First-principles data

ordered In0.2Sc0.8N (I4/m, no. 87), under biaxial strain of -1.5% in the (001) plane by PBEsol => volume 11.2 Å³ per atom
BaSnV2O8 (P-3m1, no. 164) by r2SCAN => bulk modulus K 70 GPa